Computed values

Crystal & Symmetry & System & Method & Remark & Result \\
\hline
wurtzite GaN & P63mc & Mn on Ga's site next to interstitial H & HSE06 hybrid DFT & at or just beyond a band edge in HSE06 & acceptor ionization energy (0/-1) 3.25 eV; (0/-1) charge transition level below the CBM -0.05 eV \\
ordered crystalline IGZO & P2/m, monoclinic & migration of the Co interstitial, charge state +2, unpaired electrons: 3 & HSE06 hybrid DFT & - & migration energy (Em) parallel to [0 1 0] 0.33 eV \\
orthorhombic Co2Mn3O8 (100) & Pmn21, orthorhombic & O termination above O (out of MnO), Mn (out of MnO) and Co2MnO4, from the bulk band edges & r2SCAN+U & - & electron affinity χ 4.33 eV \\
Rh0.25Pb0.75O2 & P42/mnm, tetragonal & random mixed crystal & r2SCAN meta-GGA & - & mean first-shell distance R for Pb–O pairs 2.17 Å; mean first-shell distance R for Rh–O pairs 2.00 Å \\
monoclinic BaBiBS4 & C2/m, monoclinic & interstitial H atom (H(i)) & r2SCAN with HSE06 band edges & - & (+1/-1) charge transition level above the VBM 1.75 eV; (+1/-1) charge transition level below the CBM 1.04 eV \\
monoclinic InAsSe3 & C2/m, monoclinic & interstitial H atom (H(i)), Δμ at the growth limit of lowest defect ΔHf & r2SCAN+rVV10 with HSE06 band edges & - & formation energy at the VBM for charge state +1 0.46 eV; formation energy at the VBM for charge state -1 1.66 eV \\
BaMgAsF & P4/nmm & Mg vacancy & r2SCAN with HSE06 band edges & further charges may be stable & unpaired electron count at charge +2 0.00; unpaired electron count at charge -1 1; unpaired electron count at charge -2 0.00 \\
orthorhombic NiCo2O6 & Cmce, orthorhombic & - & r2SCAN+U+rVV10 & - & E_exfol 21.2 meV/Å^2; E_exfol/atom 48 meV per atom; interlayer binding energy for an energetically more favourable stacking 22.7 meV/Å^2; ionisation energy of the monolayer 8.75 eV \\
orthorhombic Ba3HfF10 & Cmcm, orthorhombic & F vacancy (V(F)), 8f site at (0, 0.4, 0.04), most favorable growth conditions for the defect & r2SCAN with HSE06 band edges & - & defect formation enthalpy with the Fermi energy at midgap -1.95 eV \\
tetragonal Ba4Zr3O10 & I4/mmm, tetragonal & Ba vacancy (V(Ba)), 4e position (0, 0, 0.3), grown under conditions most conducive to this defect & r2SCAN with HSE06 band edges & further charges may be stable & formation energy at the VBM for charge state +2 3.71 eV; formation energy at the VBM for charge state 0 4.42 eV; formation energy at the VBM for charge state -1 4.62 eV; formation energy at the VBM for charge state -2 5.48 eV \\
monoclinic ZrO2 & P21/c & Sr on Zr's site next to Ti on Zr's site & PBE0 & - & (-2/-3) charge transition level above the VBM 4.73 eV \\
rhombohedral lithium hexafluorotantalate (LiTaF6) & R-3, rhombohedral & S-on-F substitution (S(F)), Δμ at the growth limit of lowest defect ΔHf & r2SCAN with HSE06 band edges & further charges may be stable & defect formation enthalpy with the Fermi energy at midgap 2.27 eV \\
BaLa2MnS5 & I4/mcm & - & r2SCAN meta-GGA & - & E above hull 0.0 meV per atom; cohesive energy Ec 5.32 eV/atom; mass density 4.71 g/cm³ \\
GaAl3N4 & P-43m & Al on Ga's site, in the growth that favours it most & r2SCAN with HSE06 band edges & - & defect formation enthalpy with the Fermi energy at midgap -0.02 eV \\
orthorhombic vanadium dioxide (VO2) & Pca21, orthorhombic & (110)-oriented surface, O termination above V, from the bulk band edges & r2SCAN+U & - & IP 5.58 eV \\
LuCr0.75Ni0.25O3 & Pnma, orthorhombic & random mixed crystal & r2SCAN+U & - & mean first-shell distance R for Ni–O pairs 2.02 Å; mean first-shell distance R for Cr–O pairs 1.97 Å \\